Relaxed structures from a DFT study of the reaction O-InMe(dmp)* + H2O → O-In(OH)(dmp)* + CH4 (co-reactant's ligand exchange; following O-H* + InMe2(dmp) → O-InMe(dmp)* + CH4; the grafted In is bonded to one O and one OH of the surface; dmp = 3-dimethylaminopropyl) on hydroxylated bixbyite In2O3(111), with 3.4 bridging OH per nm²

They can include metastable forms and reference structures, such as a clean host or a free molecule. Learned potentials proposed many of the starting structures, and made any amorphous part.

A slab (C6H28In49NO79), relaxed in r2SCAN+rVV10 with the first 49 atoms held:
163
Lattice="14.3236 0 0 -7.1618 12.4046 0 0 0 27.5" pbc="T T F"
H 4.276 0.312 6.001
H 11.913 3.546 6
H 5.291 8.563 6
H 0.086 6.326 6.257
H -1.729 9.163 6.256
H 1.632 9.319 6.257
O 4.125 0.157 6.938
O 12.12 3.493 6.937
O 5.232 8.755 6.94
O -0.043 6.332 7.211
O 1.694 9.202 7.21
O -1.659 9.272 7.21
O 3.449 5.996 7.621
O -3.697 6.417 7.621
O 0.241 12.394 7.621
O 8.838 3.029 7.812
O 5.363 3.233 7.812
O 7.277 6.14 7.812
O 10.528 0.131 7.859
O 2.008 3.218 7.858
O 8.942 9.053 7.859
In -1.904 5.331 8.169
In 3.492 8.091 8.17
In -1.595 11.385 8.169
In 3.666 1.933 8.328
In 7.031 1.986 8.265
In 10.812 2.209 8.328
In 9.084 5.096 8.264
In 5.364 5.319 8.264
In 7 8.26 8.328
In -0.003 8.269 8.389
In 1.7 5.216 8.525
In -3.497 8.32 8.525
In 1.79 11.269 8.525
In 0.347 2.245 8.673
In -5.394 10.978 8.673
In 5.04 11.583 8.672
O 1.87 0.644 8.817
O 12.826 1.298 8.816
O 6.782 10.46 8.818
O -0.257 4.351 9.133
O 3.517 10.007 9.134
O -3.268 10.448 9.133
O 5.279 0.783 9.196
O 11.002 4.181 9.196
O 5.197 7.437 9.195
O -1.653 7.294 9.305
O 1.667 7.327 9.305
O -0.021 10.185 9.306
O 7.337 2.219 10.336
O 5.467 4.938 10.319
O 8.727 5.192 10.336
O 3.48 2.346 10.518
O 7.446 8.212 10.526
O 10.544 1.835 10.551
O 1.947 4.888 10.679
O -3.911 8.275 10.686
O 1.96 11.642 10.719
O 0.302 2.03 10.838
O -5.559 11.143 10.833
O 5.244 11.643 10.855
In 12.55 1.354 11.138
In 2.056 0.87 11.162
In 5.408 1.294 11.192
In 10.504 4.038 11.206
In 5.576 7.085 11.21
In 6.883 10.186 11.171
In 0.012 4.151 11.297
In -3.587 10.335 11.305
In 7.166 4.116 11.355
In 3.826 4.224 11.438
In -2.067 7.398 11.447
In 3.557 10.311 11.354
In 8.774 1.177 11.542
In 1.797 6.931 11.452
In 8.901 6.98 11.462
In 0.276 10.478 11.467
O -0.298 6.264 11.744
O 1.863 9.017 11.829
O -1.602 9.544 11.765
O -1.916 3.407 11.919
O -3.264 12.389 11.942
O 5.191 9.05 11.978
O 6.876 0.069 12.125
O 10.835 5.923 12.13
O 3.783 6.416 12.101
O 5.61 3.036 12.373
O 8.891 3.27 12.384
O 7.001 6.015 12.372
O 1.636 0.976 13.302
O 12.692 0.985 13.262
O 7.244 10.46 13.274
O 3.329 4.068 13.434
O 0.29 3.976 13.475
O 9.02 7.476 13.464
O -3.889 10.183 13.461
O 3.521 10.646 13.545
O 9.102 0.768 13.648
O 1.517 6.911 13.755
O -1.869 7.635 13.774
O 0.345 10.265 13.837
In -0.356 6.052 13.909
In -1.793 9.697 13.942
In -1.65 3.098 14.077
In 2.013 9.015 14.068
In -3.726 12.344 14.1
In 5.358 9.467 14.161
In 7.163 12.371 14.221
In 7.175 0.044 14.273
In 3.53 6.052 14.292
In 10.652 6.349 14.319
In 11 0.187 14.377
In 5.202 3.195 14.434
In 7.277 6.304 14.445
In 8.749 9.294 14.449
In 1.896 2.933 14.454
In 8.96 2.983 14.456
O -1.994 5.085 14.767
O 3.794 8.121 14.756
O -1.866 11.619 14.771
O 7.023 2.19 14.924
O 8.952 5.064 14.901
O 5.472 5.248 14.894
O 3.672 1.844 15.034
O 10.916 2.361 14.957
O 6.916 8.304 15.055
O 5.57 11.413 15.31
O 0.033 1.971 15.367
O -5.45 11.404 15.398
O 2.288 4.739 15.74
O -4.073 8.14 15.69
H -0.775 7.061 16.164
H -0.087 1.953 16.324
H 0.862 6.303 16.341
H 2.71 10.139 16.303
H -5.382 11.521 16.351
O 7.886 0.11 16.46
H 7.559 1.028 16.511
H -1.132 9.239 16.505
H 8.884 0.157 16.567
O 10.506 0.26 16.576
H 10.669 1.222 16.553
H 2.683 4.57 16.602
H -4.253 7.969 16.619
N 0.794 8.405 16.553
C 0.182 7.083 16.695
H 0.154 10.414 16.813
H 2.686 7.67 16.996
C -0.177 9.401 17.013
H 4.699 8.921 17.342
C 2.713 9.78 17.344
C 2.011 8.437 17.381
In 5.096 11.589 17.38
H -0.055 6.868 17.75
H 0.211 0.648 17.93
C 4.147 9.712 17.857
H 2.141 10.524 17.905
H 13.095 1.701 18.015
H -0.369 9.291 18.093
C 13.499 0.718 18.272
H 1.757 8.179 18.424
H 4.175 9.498 18.928
H 13.506 0.637 19.359

A slab (C6H28In49NO79), relaxed in r2SCAN+rVV10 with the first 49 atoms held:
163
Lattice="14.3236 0 0 -7.1618 12.4046 0 0 0 27.5" pbc="T T F"
H 4.276 0.312 6.001
H 11.913 3.546 6
H 5.291 8.563 6
H 0.086 6.326 6.257
H -1.729 9.163 6.256
H 1.632 9.319 6.257
O 4.125 0.157 6.938
O 12.12 3.493 6.937
O 5.232 8.755 6.94
O -0.043 6.332 7.211
O 1.694 9.202 7.21
O -1.659 9.272 7.21
O 3.449 5.996 7.621
O -3.697 6.417 7.621
O 0.241 12.394 7.621
O 8.838 3.029 7.812
O 5.363 3.233 7.812
O 7.277 6.14 7.812
O 10.528 0.131 7.859
O 2.008 3.218 7.858
O 8.942 9.053 7.859
In -1.904 5.331 8.169
In 3.492 8.091 8.17
In -1.595 11.385 8.169
In 3.666 1.933 8.328
In 7.031 1.986 8.265
In 10.812 2.209 8.328
In 9.084 5.096 8.264
In 5.364 5.319 8.264
In 7 8.26 8.328
In -0.003 8.269 8.389
In 1.7 5.216 8.525
In -3.497 8.32 8.525
In 1.79 11.269 8.525
In 0.347 2.245 8.673
In -5.394 10.978 8.673
In 5.04 11.583 8.672
O 1.87 0.644 8.817
O 12.826 1.298 8.816
O 6.782 10.46 8.818
O -0.257 4.351 9.133
O 3.517 10.007 9.134
O -3.268 10.448 9.133
O 5.279 0.783 9.196
O 11.002 4.181 9.196
O 5.197 7.437 9.195
O -1.653 7.294 9.305
O 1.667 7.327 9.305
O -0.021 10.185 9.306
O 7.335 2.217 10.34
O 5.46 4.942 10.322
O 8.723 5.188 10.336
O 3.476 2.345 10.517
O 7.447 8.207 10.525
O 10.545 1.832 10.553
O 1.944 4.885 10.682
O -3.911 8.272 10.686
O 1.956 11.647 10.717
O 0.301 2.031 10.84
O -5.556 11.141 10.833
O 5.255 11.647 10.851
In 12.551 1.356 11.141
In 2.055 0.869 11.163
In 5.405 1.294 11.193
In 10.501 4.034 11.207
In 5.571 7.08 11.21
In 6.889 10.182 11.168
In 0.008 4.15 11.304
In -3.585 10.331 11.307
In 3.569 10.325 11.328
In 7.163 4.113 11.361
In 3.822 4.222 11.444
In 1.79 6.925 11.447
In -2.067 7.393 11.449
In 8.901 6.975 11.461
In 0.268 10.486 11.466
In 8.773 1.178 11.552
O -0.294 6.263 11.759
O 1.874 9.02 11.783
O -1.601 9.538 11.767
O -1.919 3.405 11.928
O -3.264 12.386 11.943
O 5.192 9.049 11.97
O 6.871 0.067 12.135
O 10.835 5.918 12.13
O 3.77 6.425 12.112
O 5.592 3.043 12.367
O 8.892 3.27 12.391
O 6.996 6.013 12.374
O 1.633 0.971 13.303
O 12.696 0.982 13.266
O 7.251 10.455 13.271
O 3.318 4.078 13.442
O 0.283 3.978 13.483
O 9.018 7.466 13.465
O -3.888 10.172 13.461
O 3.539 10.661 13.511
O 9.1 0.763 13.653
O 1.503 6.951 13.785
O -1.879 7.624 13.778
O 0.352 10.23 13.843
In -0.358 6.057 13.933
In -1.784 9.682 13.947
In 2.067 9.051 13.965
In -1.655 3.092 14.089
In 5.374 9.464 14.148
In -3.727 12.335 14.101
In 7.163 12.365 14.224
In 7.144 0.097 14.292
In 3.514 6.061 14.304
In 10.648 6.338 14.322
In 10.999 0.193 14.382
In 5.197 3.199 14.435
In 7.276 6.295 14.447
In 8.754 9.285 14.449
In 1.89 2.932 14.456
In 8.961 2.968 14.47
O -1.995 5.079 14.784
O 3.787 8.142 14.759
O -1.871 11.599 14.773
O 7.017 2.189 14.868
O 8.951 5.054 14.904
O 5.46 5.255 14.894
O 3.667 1.841 15.025
O 10.919 2.337 14.98
O 6.918 8.297 15.055
O 5.566 11.389 15.302
O 0.035 1.961 15.375
O -5.453 11.396 15.399
O 2.25 4.763 15.729
O -4.08 8.127 15.7
H -0.088 1.943 16.331
H 0.701 6.404 16.32
H 0.682 10.943 16.289
O 0.75 11.907 16.308
H -0.963 7.103 16.411
H -5.381 11.517 16.351
H 2.601 9.941 16.456
H 1.721 12.122 16.471
O 10.435 0.094 16.557
H 2.59 4.63 16.619
H -4.287 7.942 16.621
H 10.515 1.056 16.667
C 0.019 7.041 16.891
H 2.489 7.54 17.029
N 0.587 8.376 17.032
H 4.669 8.763 17.279
H -1.285 9.254 17.38
In 5.056 11.446 17.364
C 2.688 9.609 17.501
C 1.938 8.291 17.603
H 12.961 1.593 17.937
H -0.132 6.551 17.869
C -0.315 9.161 17.874
C 4.166 9.536 17.866
H 0.104 0.575 17.96
H 0.069 10.163 18.054
H 2.193 10.375 18.105
C 13.379 0.636 18.26
H 1.901 7.949 18.654
H -0.473 8.677 18.852
H 4.305 9.304 18.925
H 13.343 0.603 19.349

A slab (C6H28In49NO79), relaxed in r2SCAN+rVV10 with the first 49 atoms held:
163
Lattice="14.3236 0 0 -7.1618 12.4046 0 0 0 27.5" pbc="T T F"
H 4.276 0.312 6.001
H 11.913 3.546 6
H 5.291 8.563 6
H 0.086 6.326 6.257
H -1.729 9.163 6.256
H 1.632 9.319 6.257
O 4.125 0.157 6.938
O 12.12 3.493 6.937
O 5.232 8.755 6.94
O -0.043 6.332 7.211
O 1.694 9.202 7.21
O -1.659 9.272 7.21
O 3.449 5.996 7.621
O -3.697 6.417 7.621
O 0.241 12.394 7.621
O 8.838 3.029 7.812
O 5.363 3.233 7.812
O 7.277 6.14 7.812
O 10.528 0.131 7.859
O 2.008 3.218 7.858
O 8.942 9.053 7.859
In -1.904 5.331 8.169
In 3.492 8.091 8.17
In -1.595 11.385 8.169
In 3.666 1.933 8.328
In 7.031 1.986 8.265
In 10.812 2.209 8.328
In 9.084 5.096 8.264
In 5.364 5.319 8.264
In 7 8.26 8.328
In -0.003 8.269 8.389
In 1.7 5.216 8.525
In -3.497 8.32 8.525
In 1.79 11.269 8.525
In 0.347 2.245 8.673
In -5.394 10.978 8.673
In 5.04 11.583 8.672
O 1.87 0.644 8.817
O 12.826 1.298 8.816
O 6.782 10.46 8.818
O -0.257 4.351 9.133
O 3.517 10.007 9.134
O -3.268 10.448 9.133
O 5.279 0.783 9.196
O 11.002 4.181 9.196
O 5.197 7.437 9.195
O -1.653 7.294 9.305
O 1.667 7.327 9.305
O -0.021 10.185 9.306
O 7.331 2.218 10.341
O 5.453 4.942 10.326
O 8.723 5.185 10.338
O 3.477 2.347 10.521
O 7.448 8.206 10.525
O 10.542 1.832 10.554
O 1.944 4.884 10.682
O -3.908 8.27 10.688
O 1.953 11.651 10.712
O 0.301 2.031 10.839
O -5.556 11.142 10.833
O 5.259 11.65 10.848
In 12.551 1.359 11.142
In 2.053 0.871 11.167
In 5.404 1.294 11.196
In 10.497 4.033 11.209
In 5.566 7.079 11.213
In 6.892 10.182 11.166
In 0.005 4.149 11.305
In -3.585 10.331 11.307
In 3.575 10.332 11.313
In 7.16 4.114 11.362
In 1.785 6.925 11.444
In 3.818 4.222 11.456
In 8.902 6.976 11.463
In -2.063 7.389 11.454
In 0.263 10.487 11.457
In 8.768 1.177 11.552
O -0.29 6.261 11.768
O 1.874 9.026 11.761
O -1.601 9.537 11.774
O -1.924 3.405 11.928
O -3.266 12.386 11.943
O 5.192 9.051 11.964
O 6.87 0.062 12.135
O 10.837 5.917 12.132
O 3.761 6.428 12.121
O 5.595 3.04 12.377
O 8.886 3.262 12.393
O 6.997 6.016 12.371
O 1.631 0.972 13.308
O 12.698 0.986 13.266
O 7.248 10.463 13.271
O 0.28 3.97 13.478
O 3.314 4.079 13.455
O 9.023 7.464 13.467
O -3.893 10.176 13.459
O 3.549 10.677 13.485
O 9.094 0.754 13.657
O 1.492 6.985 13.798
O -1.867 7.621 13.785
O 0.358 10.229 13.847
In 2.095 9.078 13.923
In -0.342 6.049 13.951
In -1.795 9.679 13.955
In -1.657 3.092 14.091
In 5.38 9.477 14.141
In -3.731 12.339 14.099
In 7.159 12.369 14.234
In 7.163 0.045 14.295
In 3.494 6.068 14.319
In 10.655 6.336 14.327
In 11.002 0.195 14.38
In 5.197 3.194 14.445
In 7.283 6.295 14.443
In 8.753 9.287 14.449
In 1.884 2.935 14.47
In 8.95 2.955 14.472
O 3.788 8.161 14.744
O -1.987 5.078 14.789
O -1.876 11.6 14.77
O 7.01 2.163 14.909
O 8.957 5.043 14.893
O 5.454 5.257 14.887
O 3.664 1.841 15.036
O 10.914 2.33 14.983
O 6.918 8.3 15.044
O 5.553 11.398 15.308
O 0.032 1.959 15.385
O -5.457 11.396 15.403
O 2.184 4.794 15.696
O -4.092 8.125 15.684
H -0.098 1.939 16.341
H -5.393 11.516 16.356
O 0.683 12.03 16.413
O 10.381 0.074 16.546
H 1.67 12.213 16.545
H 2.397 4.757 16.634
H -4.16 8.018 16.637
H 10.498 1.033 16.655
H 7.369 0.274 16.943
H 7.02 5.598 16.879
H 4.646 6.764 16.933
H 3.734 9.113 16.902
H 6.199 8.531 17.366
In 4.978 11.413 17.372
H 4.97 4.324 17.466
C 4.274 9.42 17.804
H 12.859 1.58 17.892
C 7.071 5.946 17.93
H 7.528 6.934 17.947
H -0.007 0.56 18.026
C 4.868 6.98 17.997
C 5.39 8.411 18.092
C 13.255 0.634 18.271
C 5.155 4.659 18.506
H 7.721 5.252 18.465
H 3.923 6.905 18.548
N 5.765 5.972 18.551
H 3.552 9.455 18.624
H 5.809 3.928 18.985
H 4.203 4.673 19.04
H 5.809 8.573 19.092
H 13.165 0.643 19.357

A slab (C6H28In49NO79), relaxed in r2SCAN+rVV10 with the first 49 atoms held:
163
Lattice="14.3236 0 0 -7.1618 12.4046 0 0 0 27.5" pbc="T T F"
H 4.276 0.312 6.001
H 11.913 3.546 6
H 5.291 8.563 6
H 0.086 6.326 6.257
H -1.729 9.163 6.256
H 1.632 9.319 6.257
O 4.125 0.157 6.938
O 12.12 3.493 6.937
O 5.232 8.755 6.94
O -0.043 6.332 7.211
O 1.694 9.202 7.21
O -1.659 9.272 7.21
O 3.449 5.996 7.622
O -3.696 6.416 7.621
O 0.241 12.394 7.621
O 8.838 3.029 7.812
O 5.363 3.233 7.812
O 7.277 6.14 7.812
O 10.528 0.13 7.859
O 2.008 3.218 7.858
O 8.942 9.052 7.859
In -1.904 5.331 8.169
In 3.492 8.091 8.17
In -1.595 11.385 8.169
In 3.666 1.933 8.328
In 7.031 1.986 8.265
In 10.812 2.209 8.328
In 9.084 5.096 8.264
In 5.364 5.319 8.264
In 7 8.26 8.328
In -0.003 8.269 8.389
In 1.7 5.216 8.525
In -3.497 8.32 8.525
In 1.79 11.269 8.525
In 0.347 2.245 8.673
In -5.394 10.978 8.673
In 5.04 11.583 8.672
O 1.87 0.644 8.817
O 12.826 1.298 8.816
O 6.782 10.46 8.818
O -0.257 4.351 9.133
O 3.517 10.007 9.134
O -3.268 10.448 9.133
O 5.279 0.783 9.196
O 11.002 4.181 9.196
O 5.198 7.437 9.195
O -1.653 7.294 9.305
O 1.667 7.327 9.305
O -0.021 10.185 9.306
O 7.338 2.219 10.336
O 5.467 4.938 10.319
O 8.727 5.192 10.335
O 3.48 2.347 10.518
O 7.446 8.212 10.526
O 10.544 1.835 10.551
O 1.947 4.888 10.68
O -3.911 8.275 10.686
O 1.961 11.642 10.72
O 0.302 2.03 10.838
O -5.559 11.143 10.834
O 5.244 11.644 10.855
In 12.55 1.354 11.138
In 2.056 0.871 11.162
In 5.408 1.295 11.192
In 10.504 4.038 11.206
In 5.577 7.085 11.209
In 6.883 10.186 11.171
In 0.012 4.15 11.297
In -3.587 10.336 11.304
In 7.166 4.116 11.355
In 3.826 4.224 11.437
In -2.066 7.398 11.447
In 3.556 10.311 11.355
In 8.774 1.177 11.542
In 1.797 6.932 11.452
In 8.901 6.98 11.461
In 0.276 10.478 11.467
O -0.298 6.263 11.743
O 1.863 9.017 11.83
O -1.602 9.545 11.764
O -1.916 3.407 11.919
O -3.263 12.389 11.942
O 5.191 9.05 11.978
O 6.877 0.07 12.125
O 10.835 5.923 12.129
O 3.784 6.416 12.101
O 5.611 3.036 12.374
O 8.891 3.27 12.384
O 7.001 6.015 12.372
O 1.637 0.976 13.302
O 12.692 0.986 13.262
O 7.245 10.46 13.274
O 3.329 4.068 13.434
O 0.289 3.975 13.475
O 9.02 7.476 13.463
O -3.889 10.183 13.46
O 3.52 10.646 13.547
O 9.102 0.769 13.649
O 1.517 6.91 13.754
O -1.868 7.636 13.772
O 0.345 10.266 13.836
In -0.356 6.051 13.907
In -1.793 9.698 13.94
In -1.65 3.098 14.076
In 2.011 9.014 14.071
In -3.725 12.344 14.1
In 5.358 9.466 14.161
In 7.164 12.371 14.219
In 7.175 0.045 14.273
In 3.531 6.052 14.29
In 10.652 6.349 14.319
In 11.001 0.187 14.379
In 5.202 3.195 14.434
In 7.278 6.304 14.445
In 8.749 9.295 14.448
In 1.896 2.933 14.454
In 8.96 2.983 14.456
O -1.993 5.086 14.768
O 3.794 8.12 14.756
O -1.865 11.62 14.771
O 7.024 2.19 14.924
O 8.952 5.064 14.901
O 5.472 5.248 14.894
O 3.672 1.845 15.034
O 10.917 2.362 14.957
O 6.917 8.304 15.054
O 5.571 11.412 15.309
O 0.034 1.97 15.367
O -5.45 11.404 15.397
O 2.288 4.739 15.74
O -4.072 8.14 15.689
H -0.768 7.07 16.155
H -0.084 1.951 16.324
H 0.867 6.309 16.334
H 2.72 10.144 16.301
H -5.383 11.522 16.351
O 7.891 0.116 16.462
H 7.565 1.035 16.506
N 0.803 8.411 16.544
H -1.123 9.247 16.495
H 8.889 0.162 16.571
O 10.516 0.264 16.581
H 10.678 1.226 16.556
H 2.682 4.569 16.602
H -4.249 7.971 16.619
C 0.189 7.09 16.686
H 0.164 10.422 16.803
H 2.694 7.674 16.992
C -0.167 9.409 17.003
H 4.705 8.922 17.345
C 2.721 9.784 17.342
C 2.018 8.442 17.375
In 5.106 11.589 17.38
H -0.049 6.878 17.741
H 0.238 0.622 17.916
C 4.153 9.715 17.858
H 2.148 10.528 17.901
H 13.136 1.687 18.048
H -0.359 9.298 18.083
C 13.533 0.695 18.278
H 1.76 8.182 18.417
H 4.178 9.501 18.929
H 13.558 0.591 19.362

A slab (C5H24In49NO79), relaxed in r2SCAN+rVV10 with the first 49 atoms held:
158
Lattice="14.3236 0 0 -7.1618 12.4046 0 0 0 27.5" pbc="T T F"
H 4.276 0.312 6.001
H 11.913 3.546 6
H 5.291 8.563 6
H 0.086 6.326 6.257
H -1.729 9.163 6.256
H 1.632 9.319 6.257
O 4.125 0.157 6.938
O 12.12 3.493 6.937
O 5.232 8.755 6.94
O -0.043 6.332 7.211
O 1.694 9.202 7.21
O -1.659 9.272 7.21
O 3.449 5.996 7.621
O -3.697 6.417 7.621
O 0.241 12.394 7.621
O 8.838 3.029 7.812
O 5.363 3.233 7.812
O 7.277 6.14 7.812
O 10.528 0.131 7.859
O 2.008 3.218 7.858
O 8.942 9.053 7.859
In -1.904 5.331 8.169
In 3.492 8.091 8.17
In -1.595 11.385 8.169
In 3.666 1.933 8.328
In 7.031 1.986 8.265
In 10.812 2.209 8.328
In 9.084 5.096 8.264
In 5.364 5.319 8.264
In 7 8.26 8.328
In -0.003 8.269 8.389
In 1.7 5.216 8.525
In -3.497 8.32 8.525
In 1.79 11.269 8.525
In 0.347 2.245 8.673
In -5.394 10.978 8.673
In 5.04 11.583 8.672
O 1.87 0.644 8.817
O 12.826 1.298 8.816
O 6.782 10.46 8.818
O -0.257 4.351 9.133
O 3.517 10.007 9.134
O -3.268 10.448 9.133
O 5.279 0.783 9.196
O 11.002 4.181 9.196
O 5.197 7.437 9.195
O -1.653 7.294 9.305
O 1.667 7.327 9.305
O -0.021 10.185 9.306
O 7.336 2.226 10.336
O 5.461 4.937 10.324
O 8.728 5.187 10.342
O 3.481 2.354 10.514
O 7.447 8.202 10.522
O 10.543 1.835 10.552
O 1.944 4.892 10.684
O -3.911 8.276 10.69
O 1.964 11.646 10.723
O 0.301 2.028 10.836
O -5.552 11.145 10.827
O 5.246 11.641 10.852
In 12.548 1.353 11.143
In 2.063 0.873 11.153
In 5.396 1.312 11.181
In 10.504 4.032 11.213
In 5.573 7.077 11.208
In 6.888 10.179 11.153
In 0.009 4.148 11.299
In -3.587 10.34 11.304
In 7.165 4.115 11.362
In -2.067 7.393 11.448
In 3.558 10.32 11.361
In 8.778 1.178 11.545
In 3.817 4.229 11.452
In 1.794 6.939 11.46
In 8.903 6.978 11.467
In 0.281 10.469 11.459
O -0.295 6.265 11.748
O 1.868 9.024 11.839
O -1.602 9.545 11.758
O -1.915 3.404 11.927
O 5.188 9.047 11.964
O -3.251 12.39 11.95
O 6.87 0.073 12.078
O 10.836 5.917 12.133
O 3.778 6.414 12.109
O 5.602 3.04 12.382
O 8.886 3.249 12.395
O 7 6.016 12.377
O 7.275 10.435 13.238
O 1.657 0.99 13.273
O 12.673 0.969 13.258
O 0.287 3.978 13.474
O 3.315 4.066 13.453
O 9.028 7.471 13.47
O -3.883 10.194 13.47
O 3.521 10.652 13.562
O 9.077 0.73 13.691
O 1.505 6.946 13.774
O -1.867 7.638 13.77
O 0.333 10.293 13.827
In -0.352 6.046 13.913
In -1.799 9.7 13.924
In -1.639 3.086 14.097
In 2.03 9.049 14.095
In 5.381 9.444 14.13
In -3.739 12.35 14.114
In 7.108 0.09 14.186
In -7.141 12.372 14.158
In 3.519 6.053 14.299
In 10.654 6.338 14.325
In 11.003 0.191 14.431
In 5.186 3.187 14.445
In 1.872 2.933 14.481
In 8.942 2.961 14.478
In 7.278 6.297 14.451
In 8.756 9.294 14.458
O -1.984 5.09 14.783
O 3.819 8.114 14.75
O -1.861 11.621 14.796
O 7.004 2.135 14.893
O 10.903 2.368 14.925
O 8.944 5.049 14.902
O 5.47 5.236 14.9
O 3.658 1.845 15.051
O 6.929 8.296 15.064
O 5.63 11.349 15.24
O 0.027 1.95 15.336
O -5.462 11.423 15.379
O 2.231 4.787 15.735
O -4.063 8.137 15.689
H -0.624 7.595 16.016
H -0.061 1.683 16.278
H -5.564 11.653 16.312
H 0.864 6.634 16.358
H -0.684 9.877 16.418
H 3.141 10.19 16.376
N 1.082 8.724 16.523
O 10.798 0.27 16.641
H 2.581 4.637 16.619
C 0.27 7.507 16.642
H -4.229 7.984 16.624
H 10.861 1.238 16.673
H 0.772 10.808 16.756
H 2.866 7.76 17.01
C 0.263 9.866 16.955
In 5.362 11.562 17.287
C 2.263 8.579 17.404
C 3.076 9.854 17.42
H 5.043 8.919 17.546
O -0.245 0.458 17.594
H -0.076 7.369 17.676
H 2.536 10.645 17.943
C 4.478 9.734 18.006
H 0.045 9.802 18.031
H 1.927 8.318 18.422
H -0.061 0.676 18.511
H 4.476 9.606 19.087

A slab (C5H24In49NO79), relaxed in r2SCAN+rVV10 with the first 49 atoms held:
158
Lattice="14.3236 0 0 -7.1618 12.4046 0 0 0 27.5" pbc="T T F"
H 4.276 0.312 6.001
H 11.913 3.546 6
H 5.291 8.563 6
H 0.086 6.326 6.257
H -1.729 9.163 6.256
H 1.632 9.319 6.257
O 4.125 0.157 6.938
O 12.12 3.493 6.937
O 5.232 8.755 6.94
O -0.043 6.332 7.211
O 1.694 9.202 7.21
O -1.659 9.272 7.21
O 3.449 5.996 7.621
O -3.697 6.417 7.621
O 0.241 12.394 7.621
O 8.838 3.029 7.812
O 5.363 3.233 7.812
O 7.277 6.14 7.812
O 10.528 0.131 7.859
O 2.008 3.218 7.858
O 8.942 9.053 7.859
In -1.904 5.331 8.169
In 3.492 8.091 8.17
In -1.595 11.385 8.169
In 3.666 1.933 8.328
In 7.031 1.986 8.265
In 10.812 2.209 8.328
In 9.084 5.096 8.264
In 5.364 5.319 8.264
In 7 8.26 8.328
In -0.003 8.269 8.389
In 1.7 5.216 8.525
In -3.497 8.32 8.525
In 1.79 11.269 8.525
In 0.347 2.245 8.673
In -5.394 10.978 8.673
In 5.04 11.583 8.672
O 1.87 0.644 8.817
O 12.826 1.298 8.816
O 6.782 10.46 8.818
O -0.257 4.351 9.133
O 3.517 10.007 9.134
O -3.268 10.448 9.133
O 5.279 0.783 9.196
O 11.002 4.181 9.196
O 5.197 7.437 9.195
O -1.653 7.294 9.305
O 1.667 7.327 9.305
O -0.021 10.185 9.306
O 7.324 2.225 10.34
O 5.443 4.941 10.33
O 8.723 5.187 10.339
O 10.54 1.833 10.549
O 3.476 2.353 10.521
O 7.449 8.201 10.521
O 1.941 4.888 10.686
O -3.901 8.277 10.694
O 1.955 11.654 10.708
O 0.297 2.03 10.836
O -5.547 11.141 10.829
O 5.262 11.644 10.841
In 12.546 1.354 11.15
In 2.053 0.872 11.165
In 5.39 1.311 11.187
In 10.502 4.031 11.214
In 5.562 7.075 11.212
In 6.897 10.177 11.159
In 0.002 4.145 11.31
In -3.578 10.337 11.312
In 3.576 10.338 11.319
In 7.156 4.118 11.363
In 0.266 10.484 11.437
In 8.771 1.184 11.54
In 3.808 4.227 11.473
In 1.78 6.929 11.451
In 8.905 6.977 11.463
In -2.061 7.389 11.46
O -0.291 6.26 11.772
O 1.86 9.034 11.775
O -1.588 9.541 11.787
O -1.922 3.399 11.934
O -3.26 12.39 11.949
O 5.19 9.046 11.96
O 6.856 0.055 12.09
O 10.836 5.917 12.132
O 3.757 6.432 12.132
O 5.589 3.044 12.387
O 8.879 3.26 12.389
O 6.993 6.017 12.372
O 1.635 0.985 13.288
O 12.661 0.953 13.259
O 7.274 10.445 13.251
O 0.278 3.971 13.482
O 3.3 4.08 13.475
O 9.026 7.466 13.466
O -3.872 10.185 13.473
O 3.545 10.675 13.481
O 9.06 0.736 13.653
O 1.486 7 13.804
O -1.864 7.627 13.79
In 2.102 9.091 13.94
O 0.367 10.263 13.917
In -0.343 6.044 13.958
In -1.782 9.684 13.966
In -1.649 3.071 14.113
In 5.384 9.459 14.128
In -3.738 12.348 14.106
In 7.122 0.085 14.21
In 7.155 12.372 14.204
In 3.488 6.072 14.334
In 10.654 6.333 14.329
In 10.976 0.19 14.422
In 7.274 6.288 14.444
In 8.757 9.292 14.442
In 1.856 2.925 14.496
In 8.937 2.959 14.473
In 5.173 3.199 14.456
O -1.991 5.079 14.788
O 3.788 8.16 14.774
O -1.854 11.619 14.784
O 6.997 2.143 14.889
O 10.887 2.349 14.925
O 8.938 5.047 14.899
O 5.451 5.256 14.904
O 3.649 1.842 15.047
O 6.919 8.286 15.05
O 5.601 11.319 15.271
O -0.015 1.931 15.361
O -5.446 11.432 15.372
O 2.167 4.802 15.696
O -4.093 8.13 15.684
H -0.263 1.671 16.282
H -5.473 11.654 16.31
O 10.455 0.009 16.505
H -4.175 8.018 16.635
H 10.447 0.948 16.732
H 2.275 4.799 16.651
H 3.394 9.321 17.084
H 7.483 8.777 17.185
In 5.08 11.359 17.302
H 5.441 8.082 17.497
O 13.435 0.616 17.601
H -5.725 10.084 17.611
C 7.914 9.339 18.017
C 3.987 9.607 17.955
C 4.936 8.498 18.376
H 13.386 1.018 18.471
H 8.5 8.655 18.654
H 4.394 7.666 18.84
H 3.304 9.889 18.759
N 6.867 10.004 18.787
H -6.232 11.61 19.331
C 5.963 9.008 19.382
H 6.55 8.181 19.811
C 7.464 10.857 19.808
H 5.434 9.493 20.208
H 6.678 11.368 20.368
H 8.076 10.28 20.519
